[r2SCAN] Hf4TaFe5 in P4/mmm: electrons per atom (filled shells, Hf 5d) = 3.2, band centre from the Fermi level (filled shells, Hf 5d) = -2.40 eV, electrons per atom (filled shells, Ta 5d) = 4.0, band centre from the Fermi level (filled shells, Ta 5d) = -2.79 eV, electrons per atom (filled shells, Fe 3d) = 6.9, band centre from the Fermi level (filled shells, Fe 3d) = -1.74 eV